Relaxed structures from a DFT study of a Ga vacancy near the interface of pseudomorphic Al0.5Ga0.5N on GaN(0001)

They can include metastable forms and reference structures, such as a clean host or a free molecule. Learned potentials proposed many of the starting structures, and made any amorphous part.

A periodic cell (Al40Ga119N160, charge +2, net moment 1 μB), relaxed in r2SCAN:
319
Lattice="12.7344 0 0 0 11.0283 0 0 0 25.6158" pbc="T T T"
N 3.17 1.826 0.685
N 6.337 1.823 0.746
N 9.512 1.827 0.681
N 1.591 4.582 0.691
N 4.755 4.575 0.743
N 7.937 4.579 0.684
N 11.121 4.586 0.725
N 3.176 7.337 0.723
N 6.348 7.338 0.683
N 9.535 7.336 0.725
N 12.719 7.331 0.675
N 1.581 10.081 0.716
N 4.758 10.108 0.692
N 7.941 10.098 0.729
N 11.119 10.081 0.672
N 12.719 1.821 0.778
Ga 1.617 0.875 1.3
Ga 7.927 0.904 1.345
Ga 11.079 0.879 1.266
Ga 9.521 3.664 1.324
Ga 12.726 3.704 1.291
Ga 1.579 6.428 1.327
Ga 4.767 6.419 1.344
Ga 7.933 6.416 1.326
Ga 11.131 6.43 1.337
Ga 3.182 9.172 1.343
Ga 6.341 9.173 1.331
Ga 9.528 9.171 1.334
Ga 12.715 9.165 1.32
Ga 4.741 0.905 1.364
Ga 3.168 3.647 1.356
Ga 6.354 3.664 1.351
N 1.571 0.869 3.304
N 7.918 0.905 3.314
N 11.087 0.889 3.291
N 6.351 3.656 3.313
N 9.531 3.657 3.297
N 12.724 3.674 3.311
N 1.577 6.419 3.293
N 4.763 6.405 3.304
N 7.939 6.412 3.293
N 11.129 6.409 3.301
N 3.176 9.172 3.287
N 6.341 9.176 3.298
N 9.526 9.172 3.298
N 12.703 9.165 3.272
N 4.697 0.92 3.361
N 3.156 3.622 3.35
Ga 12.708 1.806 3.491
Ga 6.317 1.823 3.943
Ga 9.502 1.829 3.911
Ga 1.595 4.599 3.924
Ga 4.762 4.574 3.936
Ga 7.936 4.582 3.931
Ga 11.114 4.58 3.915
Ga 3.179 7.342 3.925
Ga 6.35 7.335 3.927
Ga 9.53 7.328 3.91
Ga 12.72 7.337 3.928
Ga 4.749 10.089 3.94
Ga 7.931 10.087 3.924
Ga 11.126 10.065 3.901
Ga 3.085 1.796 4.025
Ga 1.57 10.046 3.979
N 1.588 9.963 5.844
N 6.289 1.821 5.908
N 9.523 1.828 5.88
N 11.15 4.538 5.885
N 1.614 4.614 5.884
N 4.774 4.564 5.897
N 7.958 4.568 5.893
N 3.215 7.32 5.88
N 6.369 7.335 5.887
N 9.539 7.316 5.875
N 12.706 7.315 5.885
N 4.77 10.098 5.895
N 7.949 10.094 5.889
N 11.129 10.073 5.862
N 2.97 1.786 6.16
Ga 7.877 0.894 6.53
Ga 6.361 3.66 6.544
Ga 9.538 3.665 6.545
Ga 4.785 6.42 6.53
Ga 7.945 6.411 6.528
Ga 11.129 6.44 6.53
Ga 1.609 6.496 6.518
Ga 9.513 9.134 6.522
Ga 0.037 9.191 6.496
Ga 3.157 9.189 6.491
Ga 6.352 9.17 6.528
Ga 10.852 0.724 6.615
Ga 4.721 0.862 6.596
Ga 3.188 3.73 6.588
Ga 0.046 3.934 6.628
N 1.7 1.481 6.804
N 1.724 1.103 8.206
N 4.822 0.925 8.52
N 7.99 0.927 8.477
N 11.181 0.935 8.453
N 0.018 3.721 8.495
N 3.219 3.739 8.514
N 6.387 3.685 8.494
N 9.569 3.686 8.485
N 7.975 6.44 8.479
N 11.155 6.446 8.479
N 1.607 6.458 8.47
N 4.798 6.454 8.484
N 0.018 9.218 8.454
N 3.221 9.205 8.458
N 6.39 9.2 8.479
N 9.571 9.201 8.471
Ga 1.634 10.135 8.99
Ga 0.051 1.87 9.05
Ga 3.283 1.908 9.129
Ga 6.406 1.852 9.145
Ga 9.559 1.865 9.14
Ga 4.818 4.636 9.149
Ga 7.971 4.611 9.132
Ga 0.02 7.376 9.114
Ga 3.205 7.374 9.119
Ga 6.389 7.368 9.126
Ga 9.558 7.36 9.129
Ga 4.803 10.109 9.134
Ga 7.974 10.114 9.128
Ga 11.171 10.093 9.129
Ga 1.637 4.646 9.159
Ga 11.131 4.624 9.151
N 0.033 1.848 10.999
N 1.611 10.161 10.973
N 3.207 1.861 11.055
N 6.391 1.853 11.087
N 9.578 1.853 11.069
N 1.611 4.619 11.083
N 4.796 4.614 11.091
N 7.981 4.609 11.075
N 11.158 4.609 11.082
N 0.02 7.377 11.059
N 3.195 7.371 11.068
N 6.388 7.367 11.072
N 9.566 7.364 11.074
N 4.8 10.123 11.073
N 7.976 10.121 11.074
N 11.16 10.129 11.057
Ga 1.617 0.939 11.691
Ga 4.797 0.929 11.723
Ga 7.982 0.928 11.721
Ga 11.172 0.934 11.704
Ga 0.021 3.686 11.7
Ga 3.204 3.698 11.73
Ga 6.389 3.693 11.726
Ga 9.564 3.691 11.733
Ga 7.973 6.446 11.729
Ga 1.605 6.46 11.727
Ga 4.792 6.458 11.719
Ga 11.164 6.457 11.715
Ga 0.031 9.22 11.688
Ga 3.192 9.22 11.682
Ga 6.384 9.2 11.728
Ga 9.568 9.204 11.714
N 1.636 0.951 13.634
N 0.045 3.699 13.643
N 3.219 9.226 13.633
N 4.756 0.914 13.677
N 8.007 0.948 13.661
N 11.132 0.916 13.661
N 3.165 3.669 13.681
N 6.412 3.706 13.666
N 9.534 3.668 13.684
N 1.572 6.428 13.679
N 7.941 6.426 13.685
N 4.817 6.467 13.661
N 11.189 6.464 13.656
N 6.35 9.184 13.683
N 9.598 9.22 13.655
N 12.724 9.19 13.652
Ga 0.017 1.849 14.28
Al 3.196 1.849 14.267
Ga 6.382 1.849 14.286
Al 9.568 1.847 14.269
Al 1.603 4.606 14.266
Ga 4.789 4.61 14.286
Al 7.972 4.606 14.276
Ga 11.159 4.606 14.28
Al 0.013 7.37 14.263
Ga 3.195 7.371 14.278
Al 6.379 7.363 14.274
Ga 9.565 7.364 14.284
Ga 1.606 10.125 14.276
Al 4.784 10.12 14.262
Ga 7.974 10.119 14.286
Al 11.161 10.122 14.258
N 3.155 1.825 16.157
N 9.529 1.824 16.159
N 0.038 1.861 16.231
N 6.404 1.86 16.237
N 1.564 4.583 16.156
N 4.811 4.619 16.237
N 7.935 4.582 16.165
N 11.182 4.618 16.233
N 6.341 7.339 16.163
N 12.708 7.344 16.155
N 3.219 7.379 16.231
N 9.588 7.376 16.236
N 1.628 10.136 16.228
N 4.747 10.096 16.154
N 7.997 10.132 16.236
N 11.12 10.098 16.151
Al 1.603 0.928 16.805
Ga 4.772 0.919 16.808
Al 7.971 0.927 16.805
Ga 11.143 0.919 16.81
Al 0.012 3.684 16.805
Ga 3.18 3.677 16.809
Al 6.378 3.684 16.806
Ga 9.551 3.676 16.811
Ga 1.589 6.436 16.805
Al 4.785 6.443 16.804
Ga 7.957 6.435 16.812
Al 11.155 6.442 16.802
Ga -0.001 9.194 16.808
Al 3.193 9.2 16.803
Ga 6.364 9.192 16.808
Al 9.564 9.2 16.802
N 1.627 0.941 18.698
N 7.995 0.941 18.698
N 0.036 3.696 18.698
N 6.402 3.697 18.698
N 4.81 6.455 18.696
N 11.179 6.454 18.695
N 3.218 9.213 18.696
N 9.588 9.213 18.696
N 4.743 0.902 18.765
N 11.113 0.902 18.768
N 3.151 3.658 18.767
N 9.521 3.658 18.769
N 1.561 6.415 18.764
N 7.928 6.416 18.768
N 6.335 9.174 18.765
N 12.704 9.174 18.766
Ga 0.008 1.843 19.339
Al 3.179 1.836 19.337
Ga 6.374 1.843 19.335
Al 9.547 1.835 19.337
Al 1.587 4.593 19.336
Ga 4.783 4.6 19.335
Al 7.954 4.593 19.336
Ga 11.152 4.6 19.337
Al 12.731 7.35 19.333
Ga 3.191 7.357 19.334
Al 6.362 7.351 19.335
Ga 9.559 7.357 19.334
Ga 1.6 10.115 19.337
Al 4.771 10.107 19.334
Ga 7.966 10.114 19.334
Al 11.139 10.108 19.337
N 3.142 1.813 21.232
N 9.51 1.812 21.234
N 1.551 4.569 21.232
N 7.917 4.57 21.231
N 6.326 7.328 21.229
N 12.695 7.327 21.227
N 4.735 10.085 21.228
N 11.101 10.086 21.232
N 0.026 1.852 21.306
N 6.392 1.852 21.299
N 4.801 4.608 21.299
N 11.17 4.607 21.303
N 3.21 7.366 21.299
N 9.577 7.366 21.297
N 1.619 10.124 21.302
N 7.983 10.123 21.299
Al 1.591 0.917 21.868
Ga 4.762 0.909 21.862
Al 7.953 0.916 21.864
Ga 11.128 0.91 21.865
Al 0 3.674 21.869
Ga 3.171 3.667 21.862
Al 6.364 3.672 21.867
Ga 9.534 3.667 21.86
Ga 1.579 6.424 21.86
Al 4.774 6.429 21.865
Ga 7.943 6.424 21.861
Al 11.14 6.432 21.86
Al 3.185 9.187 21.863
Ga 6.351 9.181 21.863
Al 9.546 9.187 21.861
Ga 12.72 9.179 21.857
N 1.615 0.932 23.775
N 4.729 0.89 23.827
N 7.976 0.931 23.766
N 11.097 0.892 23.841
N 3.141 3.646 23.828
N 9.502 3.648 23.827
N 0.027 3.686 23.779
N 6.389 3.685 23.77
N 1.549 6.403 23.826
N 4.802 6.44 23.765
N 7.912 6.404 23.826
N 11.166 6.445 23.76
N 3.213 9.201 23.762
N 6.319 9.162 23.829
N 9.571 9.201 23.76
N 12.689 9.158 23.822
Al 3.176 1.829 24.39
Ga 6.353 1.829 24.393
Al 9.525 1.83 24.386
Ga 12.728 1.829 24.387
Al 1.589 4.587 24.392
Ga 4.768 4.587 24.392
Al 7.94 4.585 24.393
Ga 11.129 4.593 24.373
Ga 3.182 7.344 24.381
Al 6.352 7.342 24.393
Ga 9.541 7.344 24.379
Al 12.722 7.337 24.387
Ga 1.588 10.092 24.372
Al 4.762 10.102 24.399
Ga 7.948 10.102 24.383
Al 11.126 10.089 24.381

A periodic cell (Al40Ga119N160, charge +3), relaxed in r2SCAN:
319
Lattice="12.7344 0 0 0 11.0283 0 0 0 25.6158" pbc="T T T"
N 3.174 1.819 0.705
N 9.553 1.82 0.705
N 1.589 4.576 0.698
N 4.772 4.577 0.742
N 7.956 4.581 0.689
N 11.148 4.576 0.742
N 3.187 7.336 0.731
N 6.364 7.341 0.689
N 9.552 7.343 0.734
N 12.729 7.334 0.685
N 1.593 10.082 0.728
N 4.77 10.103 0.703
N 7.96 10.1 0.741
N 11.143 10.102 0.703
N 0.008 1.821 0.752
N 6.363 1.822 0.751
Ga 1.596 0.88 1.315
Ga 4.763 0.908 1.34
Ga 11.143 0.907 1.34
Ga 0.005 3.663 1.342
Ga 3.176 3.657 1.329
Ga 6.374 3.667 1.342
Ga 9.542 3.661 1.329
Ga 1.586 6.418 1.314
Ga 4.783 6.42 1.333
Ga 7.953 6.419 1.324
Ga 11.143 6.42 1.333
Ga 3.188 9.171 1.327
Ga 6.362 9.175 1.328
Ga 9.553 9.181 1.341
Ga 12.727 9.166 1.313
Ga 7.963 0.909 1.351
N 1.592 0.828 3.326
N 7.96 0.915 3.325
N 0.013 3.642 3.34
N 3.168 3.64 3.332
N 6.369 3.662 3.31
N 9.546 3.66 3.302
N 1.589 6.417 3.285
N 4.779 6.41 3.301
N 7.956 6.423 3.296
N 11.14 6.41 3.301
N 3.187 9.16 3.309
N 6.357 9.186 3.305
N 9.558 9.188 3.312
N 12.728 9.158 3.3
N 4.734 0.922 3.355
N 11.177 0.921 3.354
Ga 0.066 1.808 3.891
Ga 3.114 1.81 3.899
Ga 6.358 1.832 3.928
Ga 9.558 1.833 3.932
Ga 1.591 4.6 3.915
Ga 4.78 4.575 3.909
Ga 7.959 4.589 3.923
Ga 11.134 4.575 3.909
Ga 3.188 7.316 3.908
Ga 6.368 7.342 3.915
Ga 9.548 7.341 3.912
Ga 12.727 7.316 3.912
Ga 1.589 10.019 3.929
Ga 4.768 10.095 3.921
Ga 7.957 10.099 3.923
Ga 11.149 10.094 3.921
N 6.306 1.827 5.9
N 9.609 1.826 5.902
N 1.591 4.634 5.882
N 4.769 4.578 5.88
N 7.959 4.584 5.889
N 11.146 4.577 5.88
N 3.183 7.343 5.872
N 12.733 7.343 5.874
N 6.364 7.354 5.879
N 9.552 7.353 5.877
N 4.691 10.109 5.886
N 7.958 10.107 5.889
N 11.226 10.109 5.886
N 0.384 1.804 6.043
N 2.795 1.809 6.045
Ga 0.136 9.199 6.439
Ga 3.048 9.198 6.441
Ga 7.958 0.911 6.521
Ga 6.368 3.674 6.531
Ga 9.548 3.674 6.531
Ga 7.959 6.434 6.517
Ga 11.134 6.45 6.513
Ga 1.591 6.471 6.516
Ga 4.782 6.451 6.513
Ga 6.349 9.186 6.516
Ga 9.568 9.185 6.516
Ga 4.761 0.863 6.568
Ga 11.158 0.863 6.568
Ga 0.013 3.812 6.559
Ga 3.169 3.814 6.56
N 1.59 1.547 6.693
N 1.59 1.271 7.987
N 0.009 9.216 8.418
N 3.173 9.216 8.421
N 4.774 0.929 8.477
N 7.957 0.93 8.468
N 11.142 0.929 8.477
N 3.188 3.739 8.475
N 6.366 3.687 8.478
N 9.549 3.687 8.476
N 12.728 3.738 8.476
N 7.958 6.446 8.468
N 1.591 6.459 8.466
N 4.782 6.453 8.465
N 11.133 6.452 8.465
N 6.359 9.207 8.463
N 9.557 9.207 8.465
Ga 3.254 1.916 9.072
Ga 6.385 1.857 9.128
Ga 9.531 1.858 9.125
Ga 12.661 1.915 9.075
Ga 1.592 4.64 9.146
Ga 4.807 4.631 9.135
Ga 7.959 4.614 9.122
Ga 11.107 4.631 9.136
Ga 3.198 7.341 9.111
Ga 12.717 7.343 9.108
Ga 6.377 7.37 9.118
Ga 9.539 7.369 9.12
Ga 4.778 10.111 9.117
Ga 7.957 10.119 9.115
Ga 11.14 10.111 9.116
Ga 1.589 9.877 9.178
N 0.016 1.841 11
N 3.164 1.844 10.994
N 0.001 7.371 11.048
N 1.588 10.124 11.047
N 11.147 10.117 11.05
N 6.36 1.845 11.066
N 9.555 1.848 11.06
N 1.593 4.614 11.068
N 4.771 4.604 11.07
N 7.96 4.605 11.064
N 11.139 4.604 11.07
N 3.18 7.368 11.054
N 6.368 7.363 11.06
N 9.547 7.36 11.065
N 4.773 10.117 11.05
N 7.955 10.117 11.06
Ga 1.592 0.94 11.697
Ga 4.77 0.924 11.706
Ga 7.959 0.924 11.713
Ga 11.141 0.924 11.706
Ga 0 3.69 11.704
Ga 3.18 3.688 11.714
Ga 6.371 3.686 11.717
Ga 9.544 3.684 11.728
Ga 4.779 6.446 11.715
Ga 7.956 6.441 11.725
Ga 11.139 6.447 11.715
Ga 1.588 6.453 11.726
Ga 3.204 9.195 11.723
Ga 6.369 9.196 11.721
Ga 9.545 9.198 11.71
Ga 12.71 9.193 11.734
N 1.622 0.943 13.627
N 0.031 3.693 13.638
N 3.211 9.215 13.649
N 9.583 9.216 13.649
N 4.736 0.908 13.657
N 7.989 0.943 13.651
N 11.117 0.908 13.657
N 3.151 3.657 13.661
N 6.397 3.7 13.653
N 9.519 3.664 13.676
N 1.56 6.422 13.673
N 7.927 6.422 13.677
N 4.803 6.458 13.652
N 11.176 6.458 13.652
N 6.333 9.179 13.672
N 12.705 9.179 13.672
Ga 0.001 1.843 14.284
Al 3.182 1.842 14.268
Ga 6.366 1.844 14.282
Al 9.551 1.843 14.268
Al 1.59 4.597 14.265
Ga 4.776 4.6 14.284
Al 7.958 4.601 14.274
Ga 11.143 4.6 14.284
Al -0.001 7.355 14.276
Ga 3.184 7.356 14.291
Al 6.366 7.358 14.273
Ga 9.551 7.359 14.287
Ga 1.592 10.118 14.287
Al 4.776 10.117 14.27
Ga 7.959 10.115 14.286
Al 11.14 10.117 14.27
N 3.147 1.819 16.153
N 9.519 1.819 16.155
N 0.03 1.855 16.229
N 6.394 1.855 16.23
N 1.558 4.576 16.152
N 4.802 4.613 16.232
N 7.925 4.577 16.161
N 11.173 4.613 16.231
N 6.332 7.335 16.16
N 12.701 7.336 16.16
N 3.211 7.372 16.235
N 9.58 7.371 16.234
N 1.62 10.13 16.231
N 4.74 10.093 16.155
N 7.987 10.127 16.233
N 11.109 10.093 16.156
Al 1.596 0.923 16.811
Ga 4.765 0.915 16.815
Al 7.963 0.922 16.807
Ga 11.133 0.915 16.815
Al 0.004 3.68 16.808
Ga 3.173 3.671 16.813
Al 6.37 3.679 16.808
Ga 9.542 3.671 16.813
Ga 1.582 6.428 16.815
Al 4.779 6.436 16.81
Ga 7.949 6.429 16.815
Al 11.146 6.436 16.809
Al 3.188 9.195 16.81
Ga 6.357 9.187 16.814
Al 9.554 9.194 16.809
Ga 12.724 9.187 16.816
N 1.625 0.937 18.701
N 7.993 0.937 18.699
N 0.034 3.693 18.698
N 6.4 3.693 18.699
N 4.809 6.45 18.7
N 11.176 6.45 18.7
N 3.217 9.208 18.7
N 9.585 9.209 18.7
N 4.742 0.898 18.769
N 11.11 0.898 18.769
N 3.15 3.654 18.768
N 9.518 3.654 18.769
N 1.559 6.41 18.769
N 7.926 6.412 18.77
N 6.334 9.17 18.769
N 12.702 9.169 18.77
Ga 0.006 1.84 19.343
Al 3.178 1.832 19.343
Ga 6.374 1.839 19.342
Al 9.545 1.832 19.342
Al 1.586 4.588 19.341
Ga 4.782 4.595 19.342
Al 7.953 4.589 19.341
Ga 11.149 4.595 19.342
Al 6.362 7.347 19.341
Al 12.728 7.345 19.341
Ga 3.19 7.353 19.341
Ga 9.557 7.354 19.342
Ga 1.598 10.111 19.344
Al 4.77 10.104 19.341
Ga 7.965 10.112 19.342
Al 11.136 10.104 19.341
N 3.147 1.81 21.238
N 9.514 1.81 21.237
N 1.556 4.566 21.236
N 7.923 4.567 21.236
N 6.331 7.326 21.236
N 12.698 7.324 21.236
N 4.739 10.083 21.236
N 11.106 10.083 21.236
N 0.03 1.849 21.308
N 6.397 1.849 21.307
N 4.805 4.605 21.306
N 11.173 4.605 21.306
N 3.214 7.363 21.306
N 9.581 7.364 21.306
N 1.622 10.12 21.308
N 7.989 10.122 21.307
Al 1.595 0.914 21.871
Ga 4.766 0.907 21.869
Al 7.962 0.915 21.873
Ga 11.132 0.907 21.869
Al 0.003 3.671 21.871
Ga 3.174 3.663 21.869
Al 6.37 3.67 21.871
Ga 9.541 3.663 21.869
Ga 1.582 6.42 21.866
Al 4.78 6.427 21.868
Ga 7.949 6.421 21.866
Al 11.145 6.427 21.868
Al 3.189 9.185 21.868
Ga 6.358 9.179 21.868
Al 9.554 9.187 21.871
Ga 12.723 9.178 21.865
N 1.626 0.928 23.777
N 4.739 0.89 23.84
N 7.994 0.932 23.778
N 11.109 0.89 23.841
N 3.148 3.643 23.84
N 9.516 3.644 23.839
N 0.035 3.684 23.776
N 6.401 3.684 23.775
N 1.557 6.4 23.835
N 4.812 6.441 23.771
N 7.924 6.403 23.834
N 11.176 6.441 23.771
N 3.222 9.2 23.772
N 6.331 9.163 23.838
N 9.586 9.203 23.774
N 12.696 9.159 23.835
Ga 0.003 1.829 24.387
Al 3.18 1.825 24.398
Ga 6.37 1.829 24.393
Al 9.548 1.825 24.404
Al 1.589 4.581 24.397
Ga 4.779 4.585 24.387
Al 7.956 4.584 24.396
Ga 11.146 4.585 24.387
Ga 3.189 7.342 24.38
Al 6.365 7.341 24.395
Ga 9.553 7.345 24.384
Al 12.729 7.337 24.39
Ga 1.595 10.095 24.374
Al 4.773 10.1 24.4
Ga 7.962 10.103 24.39
Al 11.138 10.099 24.4

A periodic cell (Al40Ga119N160, charge +3), relaxed in r2SCAN:
319
Lattice="12.7344 0 0 0 11.0283 0 0 0 25.6158" pbc="T T T"
N 3.191 1.843 0.673
N 6.361 1.841 0.729
N 9.531 1.842 0.678
N 1.601 4.604 0.681
N 4.773 4.596 0.729
N 7.95 4.594 0.68
N 11.131 4.606 0.724
N 3.187 7.357 0.729
N 6.361 7.352 0.68
N 9.546 7.352 0.726
N 12.732 7.353 0.684
N 1.595 10.097 0.717
N 4.77 10.112 0.684
N 7.956 10.112 0.726
N 11.137 10.094 0.679
N 0 1.839 0.783
Ga 1.642 0.895 1.284
Ga 4.77 0.916 1.333
Ga 7.945 0.919 1.332
Ga 11.094 0.893 1.26
Ga 0.004 3.727 1.276
Ga 3.185 3.671 1.33
Ga 6.366 3.68 1.336
Ga 9.532 3.68 1.314
Ga 1.592 6.444 1.322
Ga 4.779 6.436 1.337
Ga 7.944 6.43 1.318
Ga 11.142 6.45 1.33
Ga 0 9.186 1.326
Ga 3.193 9.192 1.344
Ga 6.356 9.186 1.321
Ga 9.541 9.187 1.329
N 1.608 0.908 3.287
N 4.753 0.921 3.304
N 7.951 0.92 3.303
N 11.114 0.907 3.293
N 3.175 3.664 3.304
N 6.363 3.677 3.301
N 9.544 3.676 3.293
N 12.733 3.701 3.304
N 1.589 6.438 3.296
N 4.773 6.434 3.301
N 7.951 6.429 3.289
N 11.144 6.438 3.302
N 0.003 9.198 3.3
N 3.176 9.203 3.307
N 6.361 9.189 3.292
N 9.547 9.192 3.299
Ga 0.002 1.833 3.449
Ga 6.348 1.84 3.913
Ga 9.527 1.848 3.897
Ga 1.612 4.608 3.901
Ga 4.771 4.596 3.919
Ga 7.945 4.598 3.917
Ga 11.122 4.605 3.893
Ga 9.538 7.348 3.899
Ga 0.003 7.359 3.918
Ga 3.188 7.364 3.914
Ga 6.363 7.353 3.917
Ga 4.774 10.111 3.921
Ga 7.948 10.106 3.91
Ga 11.141 10.088 3.898
Ga 3.167 1.832 3.978
Ga 1.592 10.12 3.97
N 3.199 1.849 5.919
N 6.355 1.84 5.882
N 9.549 1.85 5.875
N 1.611 4.609 5.879
N 4.771 4.598 5.887
N 7.96 4.586 5.885
N 11.129 4.586 5.875
N 9.538 7.338 5.871
N 3.202 7.364 5.882
N 6.372 7.35 5.883
N 12.731 7.352 5.891
N 1.598 10.078 5.901
N 4.789 10.108 5.887
N 7.962 10.108 5.883
N 11.144 10.086 5.876
Ga 4.752 0.906 6.507
Ga 7.899 0.906 6.512
Ga 3.197 3.657 6.518
Ga 6.357 3.675 6.513
Ga 9.53 3.684 6.535
Ga 4.783 6.435 6.51
Ga 7.943 6.422 6.517
Ga 1.623 6.494 6.514
Ga 11.123 6.479 6.514
Ga 9.512 9.146 6.518
Ga 0.033 9.205 6.514
Ga 3.191 9.22 6.502
Ga 6.364 9.181 6.516
Ga 10.848 0.736 6.611
Ga 0.012 4.024 6.613
N 1.487 1.017 6.959
N 1.647 0.923 8.151
N 4.796 0.905 8.473
N 7.967 0.911 8.469
N 11.137 0.908 8.468
N 0.004 3.693 8.473
N 3.187 3.689 8.477
N 6.37 3.671 8.475
N 9.553 3.674 8.48
N 1.596 6.433 8.471
N 4.786 6.436 8.473
N 7.963 6.432 8.472
N 11.14 6.434 8.47
N 3.206 9.187 8.473
N 6.376 9.189 8.473
N 9.559 9.19 8.472
N 12.73 9.188 8.474
Ga 6.39 1.841 9.125
Ga 3.356 1.923 9.149
Ga 9.505 1.857 9.147
Ga 12.587 1.924 9.148
Ga 4.804 4.616 9.124
Ga 7.95 4.604 9.124
Ga 3.207 7.333 9.124
Ga 12.732 7.328 9.125
Ga 6.377 7.356 9.121
Ga 9.538 7.35 9.129
Ga 4.8 10.1 9.13
Ga 7.958 10.1 9.127
Ga 1.631 4.617 9.152
Ga 11.096 4.626 9.151
Ga 1.607 9.919 9.156
Ga 11.142 10.069 9.152
N 0.007 1.833 11.034
N 3.182 1.835 11.043
N 1.593 10.117 11.049
N 6.369 1.836 11.07
N 9.559 1.839 11.071
N 1.597 4.598 11.074
N 4.775 4.592 11.07
N 7.965 4.594 11.067
N 11.145 4.592 11.077
N 9.553 7.349 11.073
N 0.006 7.355 11.064
N 3.183 7.352 11.069
N 6.374 7.351 11.066
N 4.785 10.108 11.069
N 7.962 10.107 11.072
N 11.147 10.11 11.074
Ga 1.602 0.918 11.709
Ga 4.79 0.907 11.732
Ga 7.959 0.913 11.725
Ga 11.132 0.908 11.738
Ga 0.007 3.692 11.727
Ga 3.189 3.685 11.736
Ga 6.373 3.677 11.72
Ga 9.544 3.678 11.739
Ga 1.595 6.441 11.736
Ga 4.784 6.435 11.719
Ga 7.958 6.43 11.73
Ga 11.144 6.441 11.726
Ga 3.206 9.186 11.722
Ga 6.374 9.183 11.731
Ga 9.545 9.185 11.726
Ga 12.727 9.184 11.737
N 1.624 0.939 13.637
N 4.744 0.903 13.676
N 7.994 0.937 13.659
N 11.118 0.903 13.676
N 0.034 3.69 13.652
N 3.154 3.655 13.676
N 6.401 3.694 13.657
N 9.523 3.658 13.683
N 1.563 6.414 13.681
N 7.931 6.415 13.681
N 4.808 6.452 13.657
N 11.178 6.451 13.66
N 3.215 9.21 13.653
N 6.339 9.173 13.681
N 9.586 9.209 13.66
N 12.709 9.174 13.678
Ga 0.006 1.838 14.295
Al 3.186 1.838 14.277
Ga 6.372 1.841 14.292
Al 9.552 1.839 14.28
Al 1.595 4.595 14.278
Ga 4.782 4.597 14.292
Al 7.96 4.596 14.279
Ga 11.145 4.596 14.295
Al 0.003 7.351 14.281
Ga 3.189 7.352 14.293
Al 6.37 7.352 14.277
Ga 9.553 7.352 14.295
Ga 1.597 10.111 14.292
Al 4.779 10.109 14.276
Ga 7.962 10.109 14.294
Al 11.144 10.108 14.28
N 3.149 1.818 16.159
N 9.521 1.818 16.163
N 0.032 1.855 16.236
N 6.397 1.854 16.237
N 1.559 4.575 16.161
N 4.805 4.611 16.236
N 7.928 4.575 16.164
N 11.175 4.612 16.238
N 6.335 7.332 16.162
N 12.703 7.335 16.164
N 3.214 7.371 16.237
N 9.582 7.369 16.239
N 1.622 10.129 16.235
N 4.743 10.091 16.16
N 7.99 10.126 16.239
N 11.112 10.091 16.163
Al 1.598 0.922 16.816
Ga 4.767 0.914 16.817
Al 7.965 0.922 16.813
Ga 11.136 0.914 16.821
Al 0.007 3.679 16.815
Ga 3.176 3.671 16.818
Al 6.373 3.679 16.812
Ga 9.543 3.671 16.82
Ga 1.585 6.428 16.818
Al 4.782 6.436 16.811
Ga 7.951 6.428 16.818
Al 11.149 6.436 16.814
Al 3.19 9.194 16.812
Ga 6.36 9.185 16.816
Al 9.557 9.193 16.813
Ga 12.727 9.186 16.82
N 1.626 0.94 18.703
N 7.995 0.94 18.701
N 0.035 3.695 18.703
N 6.402 3.697 18.699
N 4.81 6.454 18.699
N 11.178 6.453 18.702
N 3.217 9.211 18.699
N 9.587 9.211 18.701
N 4.742 0.901 18.768
N 11.112 0.902 18.773
N 3.151 3.657 18.77
N 9.52 3.658 18.772
N 1.56 6.414 18.77
N 7.927 6.415 18.769
N 6.335 9.172 18.768
N 12.703 9.173 18.771
Ga 0.008 1.843 19.347
Al 3.179 1.836 19.343
Ga 6.375 1.843 19.34
Al 9.546 1.835 19.343
Al 1.587 4.592 19.343
Ga 4.783 4.6 19.34
Al 7.954 4.593 19.34
Ga 11.151 4.6 19.344
Al 12.73 7.349 19.34
Ga 3.192 7.357 19.34
Al 6.362 7.35 19.339
Ga 9.558 7.357 19.341
Ga 1.6 10.114 19.344
Al 4.771 10.107 19.339
Ga 7.966 10.114 19.341
Al 11.138 10.107 19.343
N 3.146 1.818 21.235
N 9.516 1.817 21.237
N 1.554 4.575 21.236
N 7.922 4.575 21.231
N 6.33 7.332 21.231
N 12.699 7.332 21.231
N 4.74 10.089 21.229
N 11.106 10.091 21.236
N 0.03 1.857 21.31
N 6.397 1.857 21.3
N 4.806 4.614 21.3
N 11.174 4.613 21.307
N 3.214 7.371 21.3
N 9.581 7.371 21.301
N 1.623 10.129 21.305
N 7.988 10.128 21.301
Al 1.595 0.923 21.87
Ga 4.768 0.913 21.861
Al 7.959 0.921 21.864
Ga 11.133 0.915 21.868
Al 0.004 3.679 21.872
Ga 3.176 3.673 21.861
Al 6.369 3.679 21.865
Ga 9.539 3.673 21.861
Ga 1.584 6.431 21.863
Al 4.779 6.436 21.865
Ga 7.948 6.429 21.862
Al 11.146 6.438 21.864
Al 3.19 9.193 21.863
Ga 6.357 9.185 21.863
Al 9.551 9.193 21.864
Ga 12.725 9.184 21.861
N 1.624 0.941 23.777
N 4.741 0.899 23.824
N 7.989 0.94 23.764
N 11.108 0.901 23.845
N 0.035 3.696 23.781
N 3.15 3.659 23.826
N 6.399 3.697 23.764
N 9.512 3.659 23.827
N 1.557 6.417 23.828
N 7.922 6.414 23.826
N 4.809 6.454 23.764
N 11.176 6.457 23.765
N 3.221 9.211 23.762
N 6.33 9.171 23.827
N 9.582 9.211 23.764
N 12.699 9.169 23.826
Ga 0.004 1.841 24.385
Al 3.188 1.841 24.382
Ga 6.367 1.842 24.381
Al 9.536 1.841 24.382
Al 1.598 4.6 24.384
Ga 4.779 4.6 24.382
Al 7.949 4.596 24.388
Ga 11.136 4.605 24.37
Ga 3.19 7.357 24.382
Al 6.362 7.352 24.39
Ga 9.549 7.355 24.378
Al 12.732 7.351 24.39
Ga 1.598 10.102 24.37
Al 4.772 10.11 24.392
Ga 7.958 10.112 24.379
Al 11.137 10.098 24.383
